Computed values

| crystal | symmetry | case | method | result |
|---|---|---|---|---|
| NbIr | P4/mmm | Bi substituting for Ir, 1 in 16 | r2SCAN | D(E) averaged from about 0.4 eV below to about 0.4 eV above EF 0.687 states/eV per atom |
| Pd8Au2Te | C2/m | (100)-oriented surface, thickness t = 13.7 Å | PBEsol | surface energy per unit area 1.8 J/m^2 |